DFT results

r²SCAN+rVV10 with HSE06 band edges predicts that C2/c SrSiO3(11-1) on Pnma TaVO5(100) has a valence band lineup (film measured from the substrate) of 0.599 eV and a conduction band lineup (film measured from the substrate) of 3.56 eV. r²SCAN+rVV10 predicts that Im-3m Na(100) on Pa-3 CuS2(100) has a work per unit area to separate the interface into two free surfaces of 3.91 J/m², a shortest nearest-neighbor distance across the interface of 2.62 Å and a Φ(film) − Φ(substrate) of -2.61 eV. r²SCAN+rVV10 with HSE06 band edges predicts that R-3c Ga2O3(01-12) on P63/mmc MoS2(0001), fit 2 has a valence band lineup (film measured from the substrate) of -2.04 eV and a conduction band lineup (film measured from the substrate) of 1.15 eV. r²SCAN+rVV10 with HSE06 band edges gives P-3m1 Mg3Sb2(0001) on R-3 YI3(0001) a valence band lineup (film measured from the substrate) of 3.20 eV and a conduction band lineup (film measured from the substrate) of 0.337 eV.